CaB3O3(OH)5·H2O [P-1]
functional: r²SCAN+rVV10
electron mass 23° off the [10−1] direction: 0.64 mₑ
electron effective mass perpendicular to that direction: 0.61 mₑ